## Mg at the Σ7 (321)[-111] symmetric tilt grain boundary in bcc Mo, substituting on the most open Mo site, one solute atom per 0.93 nm²
r2SCAN results
remark: this method missed its lab check
segregation energy from substitutional solution in bulk molybdenum (negative when the solute is bound): -0.50 eV

## 4-layer stack of BN in Ab Bc Ca Ab stacking, stacking listed bottom to top, anions in uppercase
rev-vdW-DF2 with spin-orbit coupling results
remark: not checked against measurements
E$_v$(K) vs. top-surface vacuum level: -5.622 eV
layer 1 contribution to the VBM (layers counted from the bottom): 100 %
layer 2 contribution to the VBM (layers counted from the bottom): 0.00 %
layer 3 contribution to the VBM (layers counted from the bottom): 0.00 %
layer 4 contribution to the VBM (layers counted from the bottom): 0.00 %
vacuum-aligned CBM at M (top-side vacuum reference): -1.593 eV

## O$_2$_i molecule in a-In-Ga-Zn-O at an In:Ga:Zn atomic ratio of 1:4:1, adjacent to a void, where the charge 0 state is a triplet O$_2$ molecule with no metal bound to either O, Fermi energy at the conduction band edge, relative to gaseous O$_2$
HSE06 results
remark: a learned potential made the glass; not checked against measurements, and a related check on crystals missed; without dispersion; one site in one model
defect formation energy, q = 0: 0.92 eV
defect formation energy, q = -1: -0.04 eV
defect formation energy, q = -2: -0.70 eV

## tetragonal (P42/nmc) HfO2 with Si on 6.25% of the cation sites, clamped to the polar phase's (001) plane at -3% biaxial strain, in its own lowest orientation, one quasi-random Hf30Si2O64 cell
LDA results
remark: not checked against measurements; the tetragonal cell is distorted, and is tetragonal only on average
calculated band gap (counting any defect levels): 4.29 eV

## the reaction CH3NH* → CH2NH* + H* on Si-terminated C49-TiSi2(021) (axes a < c < b)
RPBE//rev-vdW-DF2 results
activation energy (E$_a$) relative to the adsorbed reactant state: 1.68 eV

## bare W(110) substrate, ordered monolayer of the phosphonic acid C8H19O3P (R-PO(OH)2 → RPO3H* + ½ H2, R = octyl), Γ = 3.54 molecules nm⁻², 1/cell
optB88-vdW on rev-vdW-DF2 geometries results
remark: not checked against measurements; noisy by about 0.05 eV
surface work function prior to functionalisation: 5.06 eV

## rutile iridium oxide
r2SCAN + Boltzmann transport results
remark: this method missed its lab check
phonon-limited electrical resistivity along a at 373 K: 10.8 μΩ-cm
electron-phonon resistivity at 373 K along [001]: 18.0 μΩ-cm
orientationally averaged phonon-limited resistivity at 373 K: 12.5 μΩ-cm

## hexafluoroacetylacetone (enol) adsorbed on bare Rh(111), non-dissociative adsorption, θ = 1.01 nm⁻²
vdW-DF2 results
remark: the same calculation in r2SCAN+rVV10 missed its lab check
adsorption energy (negative if bound): -0.83 eV